Computed values

r2SCAN meta-GGA gives CsRbSe3 in Cmc21 a total magnetic moment per atom of 0.00 μB/atom.
a learned potential, on a structure that the potential relaxed and DFT didn't gives tetragonal CrRbF3 in I4/mcm an equilibrium volume V0 from ML force field relaxation only (no DFT relaxation) of 14.96 Å³/atom, a MLIP formation energy (MLIP-relaxed structure, no DFT relaxation) of -2.863 eV/atom and a ML-potential decomposition energy (negative if stable, structure relaxed by the potential and not by DFT) of 5 meV per atom.
r²SCAN, harmonic gives KH2AsO4 in I-42d a r2SCAN frequency of the lowest optical mode at Γ (negative values denote imaginary frequencies) of -743 1/cm, a highest optical phonon frequency at the Gamma point calculated with r2SCAN without LO/TO splitting of 1377 1/cm, a lowest cell-doubling phonon frequency (r2SCAN, negative if imaginary) of -766 1/cm, a wavenumber of the largest imaginary mode at the r²SCAN level (written as negative, 0 if absent) of -766 1/cm and an ω_max (r2SCAN) of 1390 1/cm.
DFT (PBE) gives Mn3Co3Si2 in Im-3m a total magnetic moment per atom of 0.00 μB/atom.